{"formula": "monoclinic HfO2", "sg": "P21/c", "case": "C on O's site, on the O site with 3 Hf neighbours at a mean 2.08 Å, net spin 0 μB at charge +4 and 1 μB at charge +3, in a metastable form at charge +4", "xc": "r2SCAN", "remark": "it has rearranged away from the named sites; such values missed their lab check", "PL FWHM (0 K, electron capture, initial charge +4) [eV]": 0.54}